crystal	symmetry	case	theory	remark	result
PdZn3	P6_3/mmc	-	DFT-PBEsol	-	formation energy -0.34 eV per atom
SnGeSi4	I-4m2	[110], [001] shear strain component = +3.6%	GAM	-	calculated smallest direct gap 0.420 eV
ordered Ca0.5Sr0.5F	R-3m	-	DFT (LDA)	-	lowest optical phonon at the zone centre (negative if imaginary) 88.33 cm⁻¹
Sn2WS5Se	P3m1	-	r2SCAN+rVV10	-	density of states within about 0.2 eV of the Fermi level 0.201 states/eV per atom
Zr3TiN4O2	Cm	-	DFT-HSE06	-	mean distance from Ti to its 6 nearest neighbours 2.094 Å; mean distance from Zr to its 6 nearest neighbours 2.182 Å
SiTe2 (silicon ditelluride)	Fd-3m	-	DFT-HSE06	doubtful	density of states within about 0.4 eV of the Fermi level 0.408 states/eV per atom
AlPS3Se	P1	+1.6% biaxial strain in the (001) plane, other dimensions held	DFT-r2SCAN	-	mean distance to the nearest neighbour 2.123 Å; shortest distance from Al to its first shell of neighbours 2.282 Å; longest distance from Al to its first shell of neighbours 2.405 Å
SrPdCd4	F-43m	-	SevenNet-0 (machine-learned potential)	-	volume 23.9 Å³ per atom
CaNiGeSi2	I4mm	-	DFT-r2SCAN	-	density 4.557 g/cm³; mean distance to the nearest neighbour 2.438 Å; lattice constant a 4.106 Å; lattice constant c 9.838 Å; mean distance from the Ni site to its 5 nearest neighbours 2.288 Å
HfTe2 (hafnium ditelluride)	P6_3mc	biaxial ε∥ = -2%, (0001) plane	DFT-HSE06	-	calculated band gap 0.00 eV
ordered In0.5Al2.5N2As	R3	biaxial ε∥ = +1.6%, (0001) plane	DFT-PBEsol	-	energy relative to the unstrained cell 6.071 meV/atom; mean in-plane stress, positive in tension 3.767 GPa
ordered Mg0.25Cd0.75S0.5Se0.5	R3m	-	vdW-DF3-opt1	-	calculated band gap 0.00 eV
CaAg3Au2	Imm2	-	HISS+SOC	-	calculated band gap 0.00 eV
Al2Se2Te	I4_1md	-	DFT-r2SCAN	-	lowest optical phonon at the zone centre (negative if imaginary) 49.37 cm⁻¹; mean electronic relative permittivity 5.317; long-wavelength refractive index (mean over directions) 2.306; birefringence (extraordinary less ordinary index) -0.063
K2LiScI2Br4	I4/m	-	DFT-r2SCAN	without LO-TO splitting	highest zone-center phonon 255 cm⁻¹
ordered AlAs0.5Sb0.5	Pmn2_1	-	DFT-PBEsol	-	electron effective mass 0.22 electron masses
SnF2 (stannous fluoride)	C2/m	-	HISS	-	calculated band gap 3.42 eV
B20 PtAl	P213	-	DFT (LDA)	-	density of states within about 0.2 eV of the Fermi level 0.209 states/eV per atom
Ta5Rh	P4/mmm	-	PET-OMat-S (machine-learned potential)	-	shear modulus (Hill average) 53.87 GPa; Young's modulus (Hill average) 148.3 GPa; elastic constant C11 251.2 GPa; elastic constant C12 194.8 GPa; elastic constant C13 160.3 GPa; elastic constant C33 265.7 GPa
MgIn2HfO6	R3	-4.5% uniaxial strain along [11-20], other dimensions held	DFT-PBEsol	-	lowest optical phonon at the zone centre (negative if imaginary) 122.9 cm⁻¹
CaPd2Ag4	I4/mmm	-	SOGGA	-	density of states within about 0.2 eV of the Fermi level 0.329 states/eV per atom; shear modulus (Hill average) 35.27 GPa; Young's modulus (Hill average) 95.79 GPa; elastic constant C11 146.7 GPa; elastic constant C12 112.2 GPa; elastic constant C13 73.13 GPa
WAg2Cu	I4/mmm	-	PET-OMat-S (machine-learned potential)	-	bulk modulus 146 GPa
MgLa2Y	P4mm	biaxial ε∥ = -0.8%, (001) plane	SCAN	-	volume 32.3 Å³ per atom
ordered Cd0.5Zn0.5Sn0.5Ge0.5O2	Pm	[010], [001] shear strain component = +1.5%	DFT-HSE06	-	calculated smallest direct gap 2.113 eV; energy relative to the unstrained cell 0.179 meV/atom; shear stress 0.261 GPa